* gas-phase dissociation Mo(allyl)(CO) → Mo(allyl) + CO: PBE0-D3(BJ)//ωB97X-D3(BJ) (remark: not checked against measurements; a ground state's spin is unsure) bond dissociation energy at 0 K 1.72 eV